Computed values

With HSE, we obtain for K3F2Br (Immm) (+4.5% uniaxial strain along [100]) a theoretical band gap of 5.79 eV. With AM05, we obtain for VPd2Au (P4/mmm) (+1.5% uniaxial strain along [100]) a theoretical band gap of 0.00 eV. Calculations on SSe3SnTi (P3m1, No. 156) with sX-LDA yield a theoretical band gap of 0.34 eV. Calculations on Pb2SnS2Te (P-3m1) (+1.2% uniaxial strain along [0001]) with HSE yield a theoretical band gap of 0.50 eV. With mBEEF, we obtain for Ag2Au2BaCa (P-3m1, No. 164) a theoretical band gap of 0.00 eV. With r²SCAN, we obtain for chalcopyrite As2MgSn (same cell size and shape as CdSnAs2) a theoretical band gap of 0.86 eV. Calculations on Zr2NiPb (P21/m) (on the lattice of Zr2NiGe) with r2SCAN+rVV10 yield a theoretical band gap of 0.00 eV. Calculations on K2NaO8V (I-42m, No. 121) with AM05 yield a theoretical band gap of 0.99 eV. With HSE, we obtain for LiNbO6Sc2 (R3, No. 146) (+4.5% biaxial strain in (0001), no Poisson relaxation) a theoretical band gap of 5.33 eV. With AM05, we obtain for NiSiTa (F-43m, No. 216) (10 GPa) a theoretical band gap of 0.00 eV. Calculations on Hf4C (Pm-3m) with MS-PBEl yield a theoretical band gap of 0.00 eV. With DFT-LDA, we obtain for AgCdCuSSe3Sn (P1, No. 1) a theoretical band gap of 0.00 eV. With SG4, we obtain for Ag2Cu3Ge (R-3m, No. 166) a theoretical band gap of 0.00 eV. Calculations on AsHfP (P4/nmm, No. 129) with HSE03 yield a theoretical band gap of 0.00 eV. Calculations on AlMgPtRh (F-43m, No. 216) with r²SCAN yield a theoretical band gap of 0.00 eV. With HSE, we obtain for Pb2SSe2Sn2Te (Cm, No. 8) a theoretical band gap of 0.54 eV. With HSE, we obtain for PbSSeSn (C2/m, No. 12) a theoretical band gap of 0.24 eV. With GGA-PBEsol, we obtain for S2Sn3Te (P-3m1, No. 164) a theoretical band gap of 0.00 eV. Calculations on C2HfN2Ti3 (Cmmm, No. 65) (same cell size and shape as Ti3NbC2N2) with HISS yield a theoretical band gap of 0.00 eV. With DD-r2SCANH, we obtain for O4VY (I41/amd, No. 141) a theoretical band gap of 5.34 eV. Experiment gives O4VY (I41/amd) an optical gap of 4.0 eV (absorption edge, approximate). With PBEsol+DMFT, we obtain for AlHfPtRh (I-4m2, No. 119) a theoretical band gap of 0.00 eV. Calculations on W2S3Te (P3m1) (+2% uniaxial strain along [11-20], other dimensions held) with TASK yield a theoretical band gap of 0.26 eV. With r²SCAN, we obtain for CuNi4Rh3 (P4/mmm, No. 123) a theoretical band gap of 0.00 eV. Calculations on Cu3La (R-3m, No. 166) (same cell size and shape as SrCu3) with DFT-LDA yield a theoretical band gap of 0.00 eV. With HSE, we obtain for AlCuHf2O6 (R3, No. 146) (8 GPa) a theoretical band gap of 3.48 eV. With r²SCAN, we obtain for BrCa4ClH6 (C2/m, No. 12) a theoretical band gap of 2.14 eV. With TPSS, we obtain for GeHfO8Sn2 (C2/m, No. 12) a theoretical band gap of 2.16 eV. With vdW-DF3-opt1, we obtain for Ga2N4ScY (P4/mmm, No. 123) a theoretical band gap of 0.00 eV. Calculations on ordered Sn0.25Si0.75 (Pmmn, No. 59) with SCAN0 yield a theoretical band gap of 1.55 eV. With DFT-LDA, we obtain for As2Ba2Mg (Cmc21, No. 36) a theoretical band gap of 0.90 eV. With HSE, we obtain for ordered Cd0.5Hg0.5S (C2, No. 5) a theoretical band gap of 1.63 eV. With HSE, we obtain for Ca3GeO5 (P-43m, No. 215) (same cell size and shape as Sr3GeO5) a theoretical band gap of 3.63 eV.